Simulation summary

| formula | space group | case | functional | remark | result |
|---|---|---|---|---|---|
| LaNiPtAl2 | P4/nmm | - | DFT (r2SCAN) | - | reflectivity at 450 nm 50 %; reflectivity at 550 nm 54 %; reflectivity at 633 nm 61 %; reflectivity at 650 nm 61 % |
| Cu4PbP10 | R3m | - | hybrid DFT (HSE06) | - | calculated lowest direct bandgap 1.61 eV; calculated band-gap energy (incl. SOC) 0.99 eV; calculated min. direct gap (incl. SOC) 1.57 eV |
| KScGe2Br8 | P-1 | - | hybrid DFT (HSE06) | - | calculated lowest direct bandgap 3.73 eV; calculated band-gap energy (incl. SOC) 3.55 eV |
| Hf2FeCo | Fm-3m | - | DFT (r2SCAN) | - | imaginary part of the interband dielectric function at 0.5 eV 38; imaginary part of the interband dielectric function at 0.75 eV 15; imaginary part of the interband dielectric function at 1 eV 15; imaginary part of the interband dielectric function at 1.25 eV 12; imaginary part of the interband dielectric function at 1.5 eV 13; imaginary part of the interband dielectric function at 2 eV 18 |
| V2NiPd6 | Fmmm | - | DFT (r2SCAN) | metallic, and in good metals electrons carry most of the heat | bulk-to-shear modulus ratio 2.47; longitudinal sound velocity 5.18 km s⁻¹; transverse wave speed cT 2.66 km s⁻¹; mean sound velocity vm 2.98 km s⁻¹; ΘD 367 K; minimum lattice thermal conductivity 1.0 W m⁻¹ K⁻¹ |
| CsPa2F11 | Ibam | - | DFT (r2SCAN) | - | distance between the nearest protactinium and fluorine atoms 2.07 angstrom; distance between the nearest cesium and fluorine atoms 3.04 angstrom |
| Sr6IrGa | Amm2 | 193Ir Mössbauer spectrum | DFT (r2SCAN) | - | iridium isomer shift referenced to metallic iridium 1.64 mm/s |
| Pd8SbTe2 | C2/m | - | DFT (r2SCAN) | - | width of the hyperbolic region 0.00 eV; average imaginary part of the interband relative permittivity (800–2500 nm) 46 |
| Mn2TiTe4 | C2/m | - | DFT (r2SCAN) | - | average volume per atom 26.1 Å^3/atom |
| Er-211 (Er211) | - | - | DFT (r2SCAN) | - | electron density-of-states effective mass 12 m_e; effective DOS Nc (T = 300 K) 1e+21 cm^-3; energy separation to the next conduction band of the same spin 0.00 eV; hole mass 16 m_e; hole DOS mass mdh 13 m_e; NV (300 K) 1.2e+21 cm^-3 |
| Ca4RhAu | C2/c | - | DFT (r2SCAN) | - | product of resistivity and electron mean free path along the least favourable axis 32.9 ×10⁻¹⁶ Ω m² |
| Y3ZnIn3Ge2 | P-62m | - | DFT (r2SCAN) | - | lightness (L*) 79; a* coordinate in CIELAB color space 1; b* value -4; CIELAB chroma C* 4 |